Computed values

Calculations on oxygen vacancy near the a-HfO₂/a-InGaZn₄O₇ interface (0.9 Å deep in a-InGaZn₄O₇, measured from interface 2) with r²SCAN (remark: one site in one model; the glass itself may hold the carrier; a nearby site is lower; a lower state of another sort isn't counted; a lower structure may be missing; the same calculation in HSE06 missed its lab check) yield an ε(+2/+1) − E_VBM, a-InGaZn₄O₇ of 0.57 eV.
Calculations on extra H atom at an interstitial site near the amorphous Al₂O₃/amorphous InGaZn₄O₇ interface (host a-InGaZn₄O₇, depth from interface 2: 6.9 Å, bonded neighbors: 1 O at q = +1, 1 In and 1 Zn at q = -1) with HSE (remark: one site in one model; one charge is only metastable; the glass itself may hold the carrier; includes a wider rearrangement of the stack; this method missed its lab check) yield an ε(+1/-1) − E_VBM, a-InGaZn₄O₇ of 2.98 eV, a separation between the amorphous InGaZn₄O₇ conduction-band edge and the +1/-1 trap level, E_C − E_t of -0.51 eV, an ε(+1/-1) − E_VBM, a-Al₂O₃ of 3.28 eV and a separation between the amorphous Al₂O₃ conduction-band edge and the +1/-1 trap level, E_C − E_t of 2.16 eV.